[r²SCAN] ordered Sr1.5Ca0.5H3F in Pm: formation energy per atom = -1.54 eV per atom
[r²SCAN] Ni6Ir in R-3: maximum local magnetic moment = 0.84 Bohr magnetons, μ_0M = 0.80 T, absolute DOS spin polarization at E_F = 67 %, energy change from FM to the most stable non-FM ordering = 64 meV per magnetic atom
[BEEF-vdW] Cr3CoGa2 in P4/mmm: D_calc = 7.65 g/cm^3, formation energy with respect to competing phases = 70 meV atom⁻¹, density of states at the Fermi energy = 0.44 per eV per atom
[r²SCAN] Li3Co5Pt8 in P4/mmm: net spin moment = 0.81 μB per atom
[r2SCAN+U] NiCr3O6 in C2/m: D_calc = 4.94 g/cm^3, formation energy with respect to competing phases = 107 meV atom⁻¹, density of states at the Fermi energy = 0.27 per eV per atom
[r2SCAN+U] Cu2OsTaO6 in R-3: frequency of the lowest-lying optic mode at the zone centre = 76 1/cm, maximum zone-center phonon frequency without the nonanalytic correction = 833 1/cm
[r2SCAN+rVV10] Bi2ZnZrO6 in P21/c: mean atomic volume = 13.0 Å³ per atom
[r²SCAN] Al2ZrN3 in Immm: D_calc = 5.28 g/cm^3, formation energy with respect to competing phases = 411 meV atom⁻¹, E_coh = 5.87 eV per atom, density of states at the Fermi energy = 0.14 per eV per atom